First-principles data

DD-PBE0 on HSE06 geometries run on wurtzite AlN (space group P63mc), Sc on Al's site next to Y on Al's site, charge -1, spin 1/2, about C1 symmetry finished: N↑ − N↓ summed over all Al atoms = 0.20 electrons, N↑ − N↓ summed over all N atoms = 0.24 electrons, N↑ − N↓ summed over all Sc atoms = 0.34 electrons, N↑ − N↓ summed over all Y atoms = 0.21 electrons